DFT results

Task: estimate the r2SCAN result for PaFeAsN [P4/nmm, no. 129].
Answer: colour CIELAB (L*) 69, colour CIELAB (a*) 9, colour CIELAB (b*) 7 and colour CIELAB (C*) 11

Q: What does r2SCAN+rVV10 give for C5H6AgClN2O4 [P-1]?
A: The mean electron effective mass is 3.80 electron masses.

Q: What does r2SCAN give for La₂Ni₄CuAs₃ [P-4m2, no. 115]?
A: The reflectance (450 nm) is 44 %, the reflectance (550 nm) is 43 %, the reflectance (633 nm) is 47 % and the reflectance (650 nm) is 48 %.

Task: estimate the r2SCAN result for Ce₃PdPt₂InSn₂ [Amm2, no. 38].
Answer: mean Bader basin volume (Ce) 20.8 Å³, mean Bader basin volume (Pd) 21.6 Å³, mean Bader basin volume (Pt) 27.2 Å³, mean Bader basin volume (In) 22.1 Å³ and mean Bader basin volume (Sn) 24.0 Å³